Simulation summary

Q: What does r2SCAN+rVV10 shifted to the HSE06 gap give for Ba2NdInS5 (Cmc21)?
A: The a-axis refractive index at 589 nm is 2.50, the refractive index at 589 nm for light polarized along b is 2.44 and the refractive index n_c at 589 nm is 2.47.

Q: What does r2SCAN+U+rVV10 shifted to the HSE06 gap give for PuMn2CsCl8 (No. 148)?
A: The real part of the refractive index at 589 nm with the electric field perpendicular to c is 1.70 and the refractive index n_c at 589 nm is 1.71.

Q: What does r2SCAN+rVV10 shifted to the HSE06 gap give for Tl4SiSe4 (C2/c)?
A: The a-axis refractive index at 589 nm is 3.66, the refractive index at 589 nm for light polarized along b is 3.82 and the refractive index at 589 nm normal to the ab plane is 3.93.

Task: estimate the r2SCAN+U shifted to the HSE06 gap result for Zn3V4(PO4)6 (P-1).
Answer: index of refraction at 42° to the a-axis for a wavelength of 589 nm 1.78, refractive index at 30° from [001] at a wavelength of 589 nm 1.82 and refractive index at 589 nm for light polarized at 18° to b 1.83